DFT results

## gamma-TiAl (#123), lead replacing aluminum, 1 out of 16
TM results
remark: doubtful: it includes the strain energy of another functional's geometry
substitutional energy: 0.94 eV

## TaNb2MoCo12 (#107)
LDA results
density of states N(E) averaged over approximately E_F ± 0.4 eV: 1.049 states/eV per atom

## LaZnAl (#62), neutral oxygen at an interstitial site, supercell of 24 atoms
HSE06 results
density of states N(E) averaged over approximately E_F ± 0.4 eV: 0.356 states/eV per atom

## Sr2PdZn5 (#11), nickel replacing zinc (3-fold site), 1 out of 20
PBEsol results
density of states N(E) averaged over approximately E_F ± 0.4 eV: 0.494 states/eV per atom

## Ta5MoN6 (#157), phosphorus replacing nitrogen (next to 5 Ta), 1 out of 18
PET-OMat-S (machine-learned potential) results
substitutional energy: 4.03 eV

## Ti2NiAl3, thin (10-10)-oriented layer, roughly 9 angstroms thick, using the ordered phase's crystallographic axes, outermost aluminum atoms replaced by silicon
HSE12 results
remark: doubtful
vacuum work function: 3.97 eV

## Ti6NbVCo8 (#139)
PBEsol+DMFT results
maximum long-time d-shell magnetic moment in the paramagnetic phase: 0.827 μB
maximum instantaneous local moment of a d shell: 2.078 μB
QP mass enhancement: 1.763

## Pt3Ge2 (#63)
r²SCAN+SOC results
density of states N(E) averaged over approximately E_F ± 0.4 eV: 0.376 states/eV per atom

## Pt4Cu3Sn (#139), (1 0 0)-oriented surface, 4.0 Å slab
PBEsol results
vacuum work function: 5.04 eV

## hexagonal β-CuCNS, palladium replacing copper, 1 out of 8
r²SCANh results
remark: doubtful
net spin magnetic moment per cell: 0.000 μB
largest atomic spin magnetic moment: 0.000 μB

## Sc3RhAl3Si2 (#189), (10-10)-oriented surface, 5.7 Å slab
HSE06 results
density of states N(E) averaged over approximately E_F ± 0.2 eV: 0.385 states/eV per atom

## TaTi5WCo5 (#44)
PBEsol results
density of states N(E) averaged over approximately E_F ± 0.4 eV: 1.004 states/eV per atom
near-E_F spin polarization: 7.76 %
largest atomic spin magnetic moment: 0.635 μB
mixing energy relative to Ti6WCo5 and Ta6WCo5 in the Immm structure: -1.453 meV/atom

## Ni2GaP (#14), (0 1 0)-oriented surface, 8.4 Å slab
PBEsol results
vacuum work function: 4.82 eV

## NbPt12Al3 (#123), neutral missing platinum atom (site 4 of 5), supercell of 32 atoms
HSE06 results
density of states N(E) averaged over approximately E_F ± 0.4 eV: 0.355 states/eV per atom

## LiRuO3 (#12), neutral missing oxygen atom (site 1 of 2), 30-site supercell, all Δμ = 0 relative to the elemental phases
r2SCAN results
defect formation energy: 2.99 eV

## NbPt3 (Pmmn), (100) surface, 4.6 Å film
PBEsol results
calculated E_gap: 0.00 eV

## Ba2AlTaO6 (#225), neutral hydrogen at an interstitial site, supercell of 40 atoms
r²SCAN+D3(BJ) results
calculated largest E_g near the Fermi energy: 4.031 eV
calculated highest occupied to lowest unoccupied eigenvalue gap: 0.000 eV

## infinite-layer CaCuO2, fluorine replacing oxygen, 1 out of 16
BEEF-vdW results
remark: doubtful: it includes the strain energy of another functional's geometry
substitutional energy: -1.54 eV

## La6AgGa (#12), copper replacing silver, 1 out of 4
rev-vdW-DF2 results
remark: doubtful: it includes the strain energy of another functional's geometry
substitutional energy: 0.30 eV

## ordered PbSe0.5Te0.5 (#141)
HSE06 results
cell volume per atom: 32.1 Å^3/atom

## SnGeS2Se2 (P21/m), sheet, 2 layers
r²SCAN+rVV10 results
ionisation energy: 6.16 eV

## Ag2AuVS4 (I-42m), (100) surface, 13.8 Å film
PBEsol results
remark: doubtful: the gap is so narrow that the bands may be crossed or inverted
calculated E_gap: 0.08 eV

## Ni4PdAlGa2 (#123)
r2SCAN results
a-axis length: 3.805 Å
c: 6.651 Å
crystallographic density D_x: 8.754 g/cm3
avg. NN distance r_NN: 2.491 Å
average distance d_avg from Al to the 12 nearest atoms: 2.532 Å
average distance d_avg from Ga to the 12 nearest atoms: 2.582 Å

## Ga5N2As2Sb (#8)
PET-OMAD-S (machine-learned potential) results
formation energy: -0.13 eV per atom

## ordered In0.6Ga0.4N (#160), neutral gallium antisite on the indium site (site 2 of 3), 30-site supercell, all Δμ = 0 relative to the elemental phases
r2SCAN results
defect formation energy: -1.16 eV

## SrZnSi (#194), germanium replacing silicon, 1 out of 8
HSE06 results
substitutional energy: -0.35 eV

## CoPt3 (P4/mmm)
r2SCAN results
a-axis length: 2.729 Å
c: 7.707 Å
crystallographic density D_x: 18.63 g/cm3
avg. NN distance r_NN: 2.652 Å
minimum nearest-neighbour distance: 2.626 Å

## Ta3Nb4Rh (#123), (1 1 0)-oriented surface, 4.6 Å slab
PBEsol results
remark: doubtful
density of states N(E) averaged over approximately E_F ± 0.2 eV: 1.371 states/eV per atom

## Ba2Sr3Pd (#71)
PBEsol results
density of states N(E) averaged over approximately E_F ± 0.2 eV: 0.989 states/eV per atom

## CoNiCu2 (#160)
SOGGA results
magnetic moment: 0.55 μB/atom

## LaO2 (C2/m), (010) surface, 4.1 Å film
MVS results
ionisation energy: 4.22 eV

## HfZr2PtAu2Al3 (#38), nickel replacing gold, 1 out of 8
PET-OMat-S (machine-learned potential) results
substitutional energy: 0.16 eV